DFT results

r2SCAN meta-GGA predicts that a silicon–oxygen defect pair (Si_Hf–Oᵢ) in monoclinic HfO₂ (charge state -2, 3-fold coordinated O site, C1 symmetry) has an average distance between the defect Si atom and 4 neighboring O atoms of 1.661 Å, an average distance between the defect O atom and 2 neighboring Hf atoms of 2.057 Å and a net μ_spin of 0 μ_B.
HSE06 at r2SCAN's lattice predicts that an aluminum–silicon defect pair (Al_Ga–Si_Ga) in InGaZnO₄ [P2/m] (Ga and Zn arranged in rows, +1 charge state, slightly distorted from Cs to C1 symmetry) has an average distance between the defect Si atom and 4 neighboring O atoms of 1.656 Å and an average distance between the defect Al atom and 4 neighboring O atoms of 1.790 Å.
RPBE at r2SCAN's lattice predicts that a silicon-for-zinc substitution in ZnO (charge state +2, C_3v symmetry) has an average distance between the defect Si atom and 4 neighboring O atoms of 1.668 Å.
RPBE at r2SCAN's lattice predicts that a silicon–vacancy defect pair (Si_Y–Vac_Y) in cubic Y₂O₃ (C1 geometry, q = -2) has an average distance between the defect Si atom and 4 neighboring O atoms of 1.690 Å.